- orthorhombic Li$_{2}$MgCl$_{4}$ (Cmmm, No. 65): r²SCAN m$_{e}$* 0.41 m0